r2SCAN+rVV10 with HSE06 band edges gives RbF(100) [Fm-3m] covered by GaAs(100) [F-43m] a VBO (film relative to the substrate) of 5.13 eV and a CBO (film relative to the substrate) of -1.30 eV. r2SCAN+rVV10 with HSE06 band edges gives PbTe(100) [Fm-3m] covered by GaS(0001) [P6_3/mmc], fit 2 a VBO (film relative to the substrate) of -1.34 eV and a CBO (film relative to the substrate) of 0.550 eV. r2SCAN+rVV10 gives Pm-3m Ba3SnO(100) on P42/mnm GeO2(100) (remark: this method failed a lab check: work of separation) a work of separation per unit area of 1.76 J/m^2. r2SCAN+rVV10 gives the Pd(111) [Fm-3m]/AgCd2GaS4(100) [Pmn2_1] interface (remark: this method failed a lab check: work of separation) a work of separation per unit area of 1.55 J/m^2. r2SCAN with hybrid band edges gives the a-Ta0.8Hf0.2O2.4–4H-SiC interface (remark: a learned potential made the glass; this method failed a lab check: barrier for electrons) a conduction-edge offset (barrier for electrons) of 0.452 eV. r2SCAN+rVV10 with HSE06 band edges gives Fm-3m Al(100) on Pm-3m SrZrO3(100), fit 3 (remark: this method failed a lab check: a barrier's change between two metals on one substrate) an electron Schottky barrier of 0.177 eV and a hole Schottky barrier of 4.67 eV. r2SCAN+rVV10 with HSE06 band edges predicts that RbHgF3(100) [Pm-3m] covered by KZnF3(100) [Pm-3m] has a VBO (film relative to the substrate) of -0.906 eV and a CBO (film relative to the substrate) of 3.25 eV. r2SCAN+rVV10 predicts that SrSc4Pt5 (space group P4/mmm) has an E_f of -1.20 eV per atom. r2SCAN+rVV10 gives the ZrOS(110) [P2_13]/BAs(110) [F-43m] interface a work of separation per unit area of 0.982 J/m^2, a shortest distance across the interface of 1.96 Å and an interface dipole (ID) of -0.828 eV. r2SCAN+rVV10 with HSE06 band edges predicts that Ta3N5(110) [Cmcm] covered by KF(100) [Fm-3m] has a VBO (film relative to the substrate) of -4.11 eV and a CBO (film relative to the substrate) of 2.05 eV. r2SCAN+rVV10 with HSE06 band edges gives PrOI(001) [P4/nmm] covered by TlAsS2(001) [P2_1/c] (remark: 4f levels left out) a VBO (film relative to the substrate) of 1.69 eV and a CBO (film relative to the substrate) of -0.475 eV. r2SCAN+rVV10 with HSE06 band edges predicts that the MnAl(101) [P4/mmm]/Al4CO4(010) [Cmc2_1] interface (remark: this method failed a lab check: a barrier's change between two metals on one substrate) has an electron Schottky barrier of 1.43 eV and a hole Schottky barrier of 3.78 eV. r2SCAN+rVV10 with HSE06 band edges gives I41/a SrWO4(001) on Cm AlGa3N4(010) [wurtzite (11-20)] a VBO (film relative to the substrate) of -1.87 eV and a CBO (film relative to the substrate) of 0.343 eV. r2SCAN+rVV10 gives the NaMgAs(101) [P4/nmm]/AlInP2(100) [P-4m2] [zincblende (110)] interface, fit 2 a work of separation per unit area of 0.693 J/m^2, a shortest distance across the interface of 2.48 Å and an interface dipole (ID) of -1.92 eV. r2SCAN+rVV10 predicts that the ScPdSb(110) [F-43m]/BaZnOS(110) [Cmcm] interface has a work of separation per unit area of 1.43 J/m^2, a shortest distance across the interface of 1.94 Å and an interface dipole (ID) of 0.278 eV. r2SCAN+rVV10 predicts that Pnma TlAgTe(100) on P63/mmc MoTe2(0001) has a work of separation per unit area of 0.312 J/m^2, a shortest distance across the interface of 3.43 Å and an interface dipole (ID) of -0.157 eV.